Calculated properties

crystal & symmetry & system & theory & remark & result \\
\hline
tetragonal ScZr₄Ru₅ (110) & P4/mmm & 9.1 Å film & HSE06 & doubtful: it includes the strain energy of another functional's geometry & surface formation energy 2.54 J/m² \\
tetragonal Mg₄Sc₆HfZr & I4/mmm & - & HSE06 & - & K_0 58 GPa \\
monoclinic BiTeO₃I & P2₁/c & Te_I×, 24-atom cell & LDA & - & computed largest gap near E_F 1.740 eV; computed ε(lowest unoccupied) − ε(highest occupied) 0.168 eV \\
orthorhombic CsUAuTe₃ & Cmcm & - & LDA & - & net magnetic moment μ 0.33 μB/atom \\
cubic MgCr₂Te₄ & Fd3̄m & V_Cr×, 28-atom cell & PBEsol & doubtful: the moment doesn't fit the electron count, so bands are partly filled on this k-mesh & net magnetic moment of the simulation cell (spin only) 18.56 μB; max. atomic spin moment m_s 3.070 μB \\
Zr2Pd2Au & Cmcm & - & PBEsol & - & D(E) averaged from about 0.2 eV below to about 0.2 eV above E_F 0.671 states/eV per atom; G_H 50.70 GPa; E_VRH 137.2 GPa; Poisson's ratio (Voigt–Reuss–Hill average) 0.353; aggregate compressional wave velocity V_P 4.500 km s⁻¹; polycrystalline transverse sound velocity 2.144 km s⁻¹ \\
orthorhombic Y₅Co₂Si & Fmmm & La_Y (5-fold site), 1 in 20 & HSEsol & - & D(E) averaged from about 0.4 eV below to about 0.4 eV above E_F 0.606 states/eV per atom \\
IrAl3 & Pnma & Si substituting for Al (site 1 of 2), 1 in 24 & HSE06 & doubtful: it includes the strain energy of another functional's geometry & ΔE_sub 0.74 eV \\
rhombohedral BaHfAs₂ & R3̄m & V_As×, 28-atom cell & PBEsol & - & D(E) averaged from about 0.4 eV below to about 0.4 eV above E_F 0.342 states/eV per atom \\
monoclinic Ca₃Ag₂F₈ & P2/m & - & LDA & - & computed smallest valence-to-conduction band gap at the same k-point 2.210 eV \\
monoclinic Hf₅S₈Se₂ & C2/m & two-dimensional crystal, 1 layer & HISS & - & computed smallest valence-to-conduction band gap at the same k-point 2.315 eV \\
monoclinic CuBi₂S₄ & C2/m & - & HSE06 & - & computed band gap 0.00 eV \\